## interstitial F in amorphous In-Ga-Zn oxide (In:Ga:Zn = 2:3:1), at a site where it rests at charge -1 as a fluoride ion, with F bonded to Ga at 1.96 Å, Zn at 2.04 Å, Fermi level at the conduction band minimum, against ½F2
HSE06 (relaxed in HSE06) results
remark: a learned potential made the glass; not checked against measurements; one site in one model; includes a lasting rearrangement of the glass
formation energy (charge -1): -2.71 eV

## V_O with added Cl near the a-HfO$_2$/a-SiO$_2$ interface, at a depth of 1.2 Å in amorphous HfO$_2$ from interface 1
r2SCAN meta-GGA results
remark: one site in one model; a metastable level in HSE06; the glass itself may hold the carrier; includes a wider rearrangement of the stack; the same calculation in HSE06 missed its lab check
transition level above valence band of amorphous HfO2 (+1/0): 4.07 eV

## monoclinic ZrO$_2$, Co-for-Zr substitution (CoZr), charge -1, spin 2, about C1 symmetry, nucleus: Co with 5 O at 1.89 to 2.30 Å, part of the defect and with the most spin
DD-PBE0 on HSE06 geometries results
net spin on the atom (in its Voronoi cell): 3.165 electrons

## monoclinic HfO$_2$, Ba-C pair (BaHf–CO), global-minimum configuration found for each charge state
HSE06 hybrid DFT results
remark: not checked against measurements
lowest principal value of the elastic dipole (positive if it expands the crystal) (charge +2, Fermi level at the valence band top): 16.3 eV
middle principal value of the elastic dipole (positive if it expands the crystal) (charge +2, Fermi level at the valence band top): 24.8 eV
highest principal value of the elastic dipole (positive if it expands the crystal) (charge +2, Fermi level at the valence band top): 35.4 eV

## amorphous Ga-Zn oxide (Ga:Zn = 2:1), O atom (neighbours Ga at 1.86 Å (which has 4 O), Zn at 1.91 Å (4 O), Zn at 1.91 Å (4 O); 2.39 Å from the defect) at an O vacancy holding one H (charge +1; as H on metal; the missing O was bonded to 2 Ga and 2 Zn; nearest metals Zn at 1.9 Å, Ga at 1.9 Å, Zn at 2.4 Å, Ga at 2.4 Å and Zn at 3.4 Å)
r2SCAN meta-GGA results
remark: such values missed their lab check; a learned potential made the glass
quadrupole coupling C_Q of ¹⁷O: 5.76 MHz
field-gradient asymmetry η: 0.23

## P migration along the Ti-terminated Rh(111)/TiN(111) coincidence interface, near-coincidence 16:13 cell, rotated through 13.9°, TiN layer under -0.4% and -0.4% in-plane strain
r2SCAN meta-GGA results
remark: this method missed its lab check; an idealized interface; may depend on the cell's width
energy of the pair of substitutional P and a vacancy on Rh sites above the most stable state of P there: 1.14 eV

## wurtzite ZnO, Ag-N pair (AgZn–NO), global-minimum configuration found for each charge state
r2SCAN meta-GGA results
remark: not checked against measurements
relaxation volume (charge 0): 6.6 Å³
slope of the formation energy with tensile biaxial strain in the (001) plane (charge 0): -76 meV/%
slope of the formation energy with tensile strain under uniaxial stress along [100] (charge 0, minimum over orientations): -27 meV/%
slope of the formation energy with tensile strain under uniaxial stress along [100] (charge 0, maximum over orientations): -16 meV/%

## β-Si$_3$N$_4$(0001) surface with 6.0 NH$_2$/nm² and 6.0 NH/nm², reaction N-SiH(NMe2)2* + NH2 → N-SiH(NMe2)(NMeCH2)* + NH3 (hydrogen abstraction by a radical; following N-H* + SiH(NMe2)3 → N-SiH(NMe2)2* + HNMe2; the grafted Si is bonded to one NH of the surface), calculated in a cell of 1.50 square nanometers
transition-state theory on r2SCAN+rVV10 results
remark: not checked against measurements; a lower path may exist
log10 of the rate of crossing the barrier in s⁻¹ (from the gas at 1 Torr, per free site, 100 °C): 4.9
log10 of the rate of crossing the barrier in s⁻¹ (from the gas at 1 Torr, per free site, 200 °C): 4.6
log10 of the rate of crossing the barrier in s⁻¹ (from the gas at 1 Torr, per free site, 300 °C): 4.4
log10 of the rate of crossing the barrier in s⁻¹ (from the gas at 1 Torr, per free site, 400 °C): 4.3

## wet chemical oxidation of the Si-Ge bond in SiGe (cluster model SiH$_2$(GeH$_3$)-GeH$_3$) by aqueous H$_2$O$_2$, stepwise oxidative pathway, 1 M etchant, 2 added explicit waters
ωB97M-V/C-PCM//B3LYP-D4 results
remark: this method missed its lab check
Gibbs energy of the reactant complex relative to the separated reactants (25 °C): 38.2 kJ/mol
Gibbs energy of the first transition state relative to the separated reactants (Si-O forms and 2 H transfers, 25 °C): 122.7 kJ/mol
Gibbs energy of the intermediate relative to the separated reactants (adduct, 25 °C): 124.4 kJ/mol
Gibbs energy of the second transition state relative to the separated reactants (Ge-O forms, Si-Ge breaks, O-O breaks and H transfer, 25 °C): 135.3 kJ/mol
Gibbs energy of the product complex relative to the separated reactants (25 °C): -388.4 kJ/mol

## bimolecular gas-phase exchange WOF$_4$ + BCl$_3$ → WOClF$_3$ + BCl$_2$F
ωB97M-V//ωB97X-D3(BJ) results
remark: not checked against measurements
transition-state enthalpy at 298 K (relative to the separated reactants, singlet path, step 1 of 2): -1.9 kJ/mol

## cluster of 2 Pd atoms on Rh(111), most stable configuration found, no reaction with the surface
DFT (PBEsol) results
remark: the same calculation in r2SCAN+rVV10 missed its lab check
binding energy per atom against isolated adatoms (positive if bound): 0.15 eV
energy to detach one atom as an isolated adatom: 0.30 eV
energy per atom relative to the bulk metal: 0.57 eV
binding energy per atom against free atoms (positive if bound): 3.87 eV

## C-type Y$_2$O$_3$, Al-Ge pair (AlY–GeY), charge 0, spin 1/2, on the Y site with 6 O at a mean 2.28 Å and the Y site with 6 O at a mean 2.28 Å, about C1 symmetry, nucleus: O with 3 Y at 2.16 to 2.23 Å, 2.63 Å from the atom with the most spin
HSE06 hybrid DFT results
remark: this charge is never the stable one
isotropic ¹⁷O hyperfine coupling a: -40.6 MHz
axial ¹⁷O hyperfine coupling b (A∥ = a + 2b): -9.63 MHz
quadrupole coupling eQVzz/h of ¹⁷O: -1.90 MHz
field-gradient asymmetry η: 0.12
net spin on the atom (in its Voronoi cell): 0.074 electrons
net s spin on the atom (in its PAW sphere): 0.005 electrons

## sphalerite-type CdTe, Li in an interstitial position (Li$_{\mathrm{i}}$)
DD-RSH-CAM + a hydrogenic model with r2SCAN's band mass results
remark: a lower state may be missing; spin-orbit coupling matters here, and is left out; this method missed its lab check
transition level above valence band (+1/0): 1.95 eV
transition level below conduction band (+1/0): 0.01 eV
experiment: CdTe (F-43m): defect level below the conduction band 13.9 meV (for Li, donor, interstitial)

## acidic Si-O hydrolysis of SiF$_3$-OSn(OH)$_3$ (Sn silicate cluster) with H$_3$O⁺(aq), with 3 extra explicit water molecules and 1 M etchant, via an associative route
ωB97M-V/SMD//B3LYP-D4 results
remark: this method missed its lab check; a structure keeps a stray imaginary mode; includes the metal's uptake of water; the metal may hold too few waters; forms with a further bridge, which can be much lower, were left out
Gibbs energy of the second transition state relative to the separated reactants (2 H transfers, 25 °C): 6.1 kJ/mol

## thermal ALD of Mo on Mo(110) from Mo(PhEt)2, then H2O, doses: 10 Pa for 2 s then 100 Pa for 10 s, with 5 s purges, PhEt: ethylbenzene
a mean-field microkinetic model on r2SCAN+rVV10//rev-vdW-DF2 (worse than guessing on published processes) results
remark: this model missed its lab check; the model has no sink for the precursor's carbon, so any that stays limits growth; saturation is unsure, as dense layers rebuild the surface; self-limited growth, with solid MoC favoured
net Mo growth per cycle (400 °C): 0.20 atoms/nm²

## H-terminated C(001)-2×1 diamond, neutral Al atom on C's site, cell cross-section 1.01 nm² parallel to the surface
r2SCAN+rVV10 results
remark: includes a rearrangement of the surface
mean length of the Al atom's bonds to the host (in the top atomic layer): 2.01 Å